Calculated properties

[WC] orthorhombic KNbO3, shear strain of +4.5% between the [001] and [100] directions (remark: doubtful: the cells may differ in a second way, such as a distortion that only some of them made, so their differences needn't come from the stated change): me* = 0.59 mₑ
[r²SCAN+rVV10] CdI2-type NiO2: calculated min. direct gap = 1.343 eV